Simulation summary

1. NaUBr5 in C2/c, no. 15: HSE06 hybrid DFT theoretical Eg (direct) 3.20 eV
2. InSbS in Cm, no. 8: r²SCAN+rVV10 average Bader volume per In atom 20.7 Å³, average Bader volume per Sb atom 32.7 Å³, average Bader volume per S atom 29.8 Å³